Calculated properties

Task: estimate the PET-OMat-S (machine-learned potential) result for ordered SnSe₀.₇₅Te₀.₂₅ [Cmmm].
Answer: energy of formation -0.4 eV per atom

Task: estimate the PBEsol result for Ba₂CoHgO₄ [P2/m].
Answer: elastic Debye temperature 193.4 K